Calculated properties

[DFT (r2SCAN)] Sr4Ir2In3 (C2/m, monoclinic): plasma frequency = 2.82 eV, √⟨v_F²⟩ = 3.99 ×10⁵ m/s, ρ0 × λ = 26.7 ×10⁻¹⁶ Ω m², lowest plasma frequency ωp = 2.18 eV, largest principal value of ωp = 3.37 eV, resistivity–mean free path product along the best axis = 18.8 ×10⁻¹⁶ Ω m²
[DFT (r2SCAN)] CoNiAs (Pnma, orthorhombic): plasma frequency = 1.68 eV, √⟨v_F²⟩ = 2.08 ×10⁵ m/s, ρ0 × λ = 40.2 ×10⁻¹⁶ Ω m², lowest plasma frequency ωp = 1.51 eV, largest principal value of ωp = 1.82 eV, resistivity–mean free path product along the best axis = 32.4 ×10⁻¹⁶ Ω m²
[DFT (r2SCAN)] CaCo2Ga (R-3m, rhombohedral): plasma frequency = 4.68 eV, √⟨v_F²⟩ = 6.72 ×10⁵ m/s, ρ0 × λ = 16.7 ×10⁻¹⁶ Ω m², lowest plasma frequency ωp = 0.99 eV, largest principal value of ωp = 5.68 eV, resistivity–mean free path product along the best axis = 11.4 ×10⁻¹⁶ Ω m²
[DFT (r2SCAN)] Sc4InC2Bi (P-6m2, hexagonal): plasma frequency = 4.13 eV, √⟨v_F²⟩ = 5.54 ×10⁵ m/s, ρ0 × λ = 21.5 ×10⁻¹⁶ Ω m², lowest plasma frequency ωp = 0.46 eV, largest principal value of ωp = 5.05 eV, resistivity–mean free path product along the best axis = 14.6 ×10⁻¹⁶ Ω m²
[DFT (r2SCAN)] V5SiB2 (I4/mcm, tetragonal): plasma frequency = 3.04 eV, √⟨v_F²⟩ = 3.08 ×10⁵ m/s, ρ0 × λ = 17.1 ×10⁻¹⁶ Ω m², lowest plasma frequency ωp = 2.94 eV, largest principal value of ωp = 3.23 eV, resistivity–mean free path product along the best axis = 15.8 ×10⁻¹⁶ Ω m²
[DFT (r2SCAN)] Pr2Co3Ge5 (Ibam, orthorhombic): plasma frequency = 2.55 eV, √⟨v_F²⟩ = 2.81 ×10⁵ m/s, ρ0 × λ = 23.7 ×10⁻¹⁶ Ω m², lowest plasma frequency ωp = 2.45 eV, largest principal value of ωp = 2.67 eV, resistivity–mean free path product along the best axis = 22.6 ×10⁻¹⁶ Ω m²
[r²SCAN+rVV10] Y5Bi3 (P63/mcm, hexagonal): plasma frequency = 2.43 eV, √⟨v_F²⟩ = 3.22 ×10⁵ m/s, ρ0 × λ = 30.1 ×10⁻¹⁶ Ω m², lowest plasma frequency ωp = 2.03 eV, largest principal value of ωp = 3.08 eV, resistivity–mean free path product along the best axis = 20.2 ×10⁻¹⁶ Ω m²
[DFT (r2SCAN)] Ru2ZnSi (Fm-3m, cubic): plasma frequency = 6.96 eV, √⟨v_F²⟩ = 5.35 ×10⁵ m/s, ρ0 × λ = 6.22 ×10⁻¹⁶ Ω m²
[DFT (r2SCAN)] Sc4Mg (I4/mmm): plasma frequency = 2.73 eV, √⟨v_F²⟩ = 3.32 ×10⁵ m/s, ρ0 × λ = 23.3 ×10⁻¹⁶ Ω m², lowest plasma frequency ωp = 2.09 eV, largest principal value of ωp = 2.99 eV, resistivity–mean free path product along the best axis = 19.6 ×10⁻¹⁶ Ω m²
[DFT (r2SCAN)] Sr2MgNi3Ge4 (P-4m2): plasma frequency = 4.38 eV, √⟨v_F²⟩ = 5.17 ×10⁵ m/s, ρ0 × λ = 13.8 ×10⁻¹⁶ Ω m², lowest plasma frequency ωp = 3.19 eV, largest principal value of ωp = 4.87 eV, resistivity–mean free path product along the best axis = 11.3 ×10⁻¹⁶ Ω m²
[DFT (r2SCAN)] HfRhGa2 (Cmcm): plasma frequency = 4.21 eV, √⟨v_F²⟩ = 5.29 ×10⁵ m/s, ρ0 × λ = 16.0 ×10⁻¹⁶ Ω m², lowest plasma frequency ωp = 3.27 eV, largest principal value of ωp = 4.96 eV, resistivity–mean free path product along the best axis = 11.3 ×10⁻¹⁶ Ω m²
[DFT (r2SCAN)] Ca2LaRhPt2Pb3 (Amm2, orthorhombic): plasma frequency = 2.99 eV, √⟨v_F²⟩ = 3.54 ×10⁵ m/s, ρ0 × λ = 22.3 ×10⁻¹⁶ Ω m², lowest plasma frequency ωp = 2.74 eV, largest principal value of ωp = 3.37 eV, resistivity–mean free path product along the best axis = 17.9 ×10⁻¹⁶ Ω m²
[DFT (r2SCAN)] HfTa5Mn4 (P4/mmm, tetragonal): plasma frequency = 3.79 eV, √⟨v_F²⟩ = 4.05 ×10⁵ m/s, ρ0 × λ = 15.1 ×10⁻¹⁶ Ω m², lowest plasma frequency ωp = 3.05 eV, largest principal value of ωp = 4.11 eV, resistivity–mean free path product along the best axis = 12.6 ×10⁻¹⁶ Ω m²
[r²SCAN+rVV10] BaZrAs2 (R3m): plasma frequency = 1.87 eV, √⟨v_F²⟩ = 4.60 ×10⁵ m/s, ρ0 × λ = 68.2 ×10⁻¹⁶ Ω m², lowest plasma frequency ωp = 1.25 eV, largest principal value of ωp = 2.11 eV, resistivity–mean free path product along the best axis = 55.2 ×10⁻¹⁶ Ω m²
[DFT (r2SCAN)] Cu3Cr4S8 (R3m, rhombohedral): plasma frequency = 1.33 eV, √⟨v_F²⟩ = 1.80 ×10⁵ m/s, ρ0 × λ = 56.1 ×10⁻¹⁶ Ω m², lowest plasma frequency ωp = 1.16 eV, largest principal value of ωp = 1.41 eV, resistivity–mean free path product along the best axis = 51.1 ×10⁻¹⁶ Ω m²
[DFT (r2SCAN)] Hf2MoRu (P4/mmm, tetragonal): plasma frequency = 6.48 eV, √⟨v_F²⟩ = 5.54 ×10⁵ m/s, ρ0 × λ = 7.10 ×10⁻¹⁶ Ω m², lowest plasma frequency ωp = 6.16 eV, largest principal value of ωp = 7.07 eV, resistivity–mean free path product along the best axis = 6.26 ×10⁻¹⁶ Ω m²
[DFT (r2SCAN)] MgRh4Zn8 (I4/mmm, tetragonal): plasma frequency = 6.22 eV, √⟨v_F²⟩ = 8.88 ×10⁵ m/s, ρ0 × λ = 11.6 ×10⁻¹⁶ Ω m², lowest plasma frequency ωp = 4.83 eV, largest principal value of ωp = 6.81 eV, resistivity–mean free path product along the best axis = 9.85 ×10⁻¹⁶ Ω m²
[DFT (r2SCAN)] Zr2Pt (Pnma): plasma frequency = 1.95 eV, √⟨v_F²⟩ = 1.92 ×10⁵ m/s, ρ0 × λ = 29.4 ×10⁻¹⁶ Ω m², lowest plasma frequency ωp = 1.52 eV, largest principal value of ωp = 2.49 eV, resistivity–mean free path product along the best axis = 20.0 ×10⁻¹⁶ Ω m²
[DFT (r2SCAN)] Mg2AuZn (Fm-3m, cubic): plasma frequency = 8.70 eV, √⟨v_F²⟩ = 13.5 ×10⁵ m/s, ρ0 × λ = 8.96 ×10⁻¹⁶ Ω m²
[DFT (r2SCAN)] Sr4Mg3 (I4/mmm, tetragonal): plasma frequency = 3.43 eV, √⟨v_F²⟩ = 4.63 ×10⁵ m/s, ρ0 × λ = 21.2 ×10⁻¹⁶ Ω m², lowest plasma frequency ωp = 3.42 eV, largest principal value of ωp = 3.44 eV, resistivity–mean free path product along the best axis = 19.7 ×10⁻¹⁶ Ω m²
[DFT (r2SCAN)] Ca3Ag2Sn (P4/mmm): plasma frequency = 5.40 eV, √⟨v_F²⟩ = 7.67 ×10⁵ m/s, ρ0 × λ = 13.9 ×10⁻¹⁶ Ω m², lowest plasma frequency ωp = 3.83 eV, largest principal value of ωp = 6.03 eV, resistivity–mean free path product along the best axis = 10.9 ×10⁻¹⁶ Ω m²
[DFT (r2SCAN)] Ag2In8Ga3 (Cmmm, orthorhombic): plasma frequency = 5.89 eV, √⟨v_F²⟩ = 9.16 ×10⁵ m/s, ρ0 × λ = 13.8 ×10⁻¹⁶ Ω m², lowest plasma frequency ωp = 5.57 eV, largest principal value of ωp = 6.27 eV, resistivity–mean free path product along the best axis = 12.4 ×10⁻¹⁶ Ω m²
[DFT (r2SCAN)] Ca2CuSi3 (Fmmm, orthorhombic): plasma frequency = 2.01 eV, √⟨v_F²⟩ = 4.99 ×10⁵ m/s, ρ0 × λ = 62.1 ×10⁻¹⁶ Ω m², lowest plasma frequency ωp = 1.58 eV, largest principal value of ωp = 2.29 eV, resistivity–mean free path product along the best axis = 50.0 ×10⁻¹⁶ Ω m²
[r²SCAN+rVV10] Sc2SbTe (R3m): plasma frequency = 2.80 eV, √⟨v_F²⟩ = 3.12 ×10⁵ m/s, ρ0 × λ = 20.9 ×10⁻¹⁶ Ω m², lowest plasma frequency ωp = 1.72 eV, largest principal value of ωp = 3.21 eV, resistivity–mean free path product along the best axis = 16.4 ×10⁻¹⁶ Ω m²
[r²SCAN+rVV10] BaAgS2 (P4/mmm, tetragonal): plasma frequency = 3.98 eV, √⟨v_F²⟩ = 7.83 ×10⁵ m/s, ρ0 × λ = 27.2 ×10⁻¹⁶ Ω m², lowest plasma frequency ωp = 0.38 eV, largest principal value of ωp = 4.87 eV, resistivity–mean free path product along the best axis = 18.3 ×10⁻¹⁶ Ω m²
[r²SCAN+rVV10] TlPa2Cl8 (P-1): plasma frequency = 0.27 eV, √⟨v_F²⟩ = 0.54 ×10⁵ m/s, ρ0 × λ = 394 ×10⁻¹⁶ Ω m², lowest plasma frequency ωp = 0.16 eV, largest principal value of ωp = 0.38 eV, resistivity–mean free path product along the best axis = 208 ×10⁻¹⁶ Ω m²
[r²SCAN+rVV10] AgTe2 (Pa-3, cubic): plasma frequency = 3.43 eV, √⟨v_F²⟩ = 4.66 ×10⁵ m/s, ρ0 × λ = 20.0 ×10⁻¹⁶ Ω m²
[DFT (r2SCAN)] AuGeSi (Pmm2, orthorhombic): plasma frequency = 3.97 eV, √⟨v_F²⟩ = 9.12 ×10⁵ m/s, ρ0 × λ = 28.8 ×10⁻¹⁶ Ω m², lowest plasma frequency ωp = 1.25 eV, largest principal value of ωp = 6.12 eV, resistivity–mean free path product along the best axis = 12.3 ×10⁻¹⁶ Ω m²
[DFT (r2SCAN)] La2Pt4Sn3Sb (P-4m2, tetragonal): plasma frequency = 4.27 eV, √⟨v_F²⟩ = 5.63 ×10⁵ m/s, ρ0 × λ = 16.0 ×10⁻¹⁶ Ω m², lowest plasma frequency ωp = 3.02 eV, largest principal value of ωp = 4.77 eV, resistivity–mean free path product along the best axis = 13.2 ×10⁻¹⁶ Ω m²
[r²SCAN+rVV10] Ta4Ni3Te16 (C2/m, monoclinic): plasma frequency = 1.80 eV, √⟨v_F²⟩ = 3.94 ×10⁵ m/s, ρ0 × λ = 66.0 ×10⁻¹⁶ Ω m², lowest plasma frequency ωp = 0.51 eV, largest principal value of ωp = 2.96 eV, resistivity–mean free path product along the best axis = 26.1 ×10⁻¹⁶ Ω m²
[DFT (r2SCAN)] FeCo4 (C2/m, monoclinic): plasma frequency = 7.46 eV, √⟨v_F²⟩ = 5.52 ×10⁵ m/s, ρ0 × λ = 6.48 ×10⁻¹⁶ Ω m², lowest plasma frequency ωp = 7.20 eV, largest principal value of ωp = 7.87 eV, resistivity–mean free path product along the best axis = 5.56 ×10⁻¹⁶ Ω m²
[DFT (r2SCAN)] TiNiPtGa (I-4m2): plasma frequency = 1.78 eV, √⟨v_F²⟩ = 3.40 ×10⁵ m/s, ρ0 × λ = 56.4 ×10⁻¹⁶ Ω m², lowest plasma frequency ωp = 1.43 eV, largest principal value of ωp = 2.32 eV, resistivity–mean free path product along the best axis = 36.1 ×10⁻¹⁶ Ω m²